PBEsol+U+V (U and V by linear response) predicts that beta-LiFePO4 has a largest moment of an atom by PBEsol+U+V of 3.44 μB.
r2SCAN+D4 gives Cd(OH)2 (Cm) a net magnetic moment of 0.00 μB per atom.
r2SCAN+U gives Cs2MgMnF6 (P-6m2, hexagonal) a formation energy of -3.26 eV per atom.
r2SCAN+rVV10 predicts that InSeF (P3m1, trigonal) has a volume of 20.4 Å³ per atom.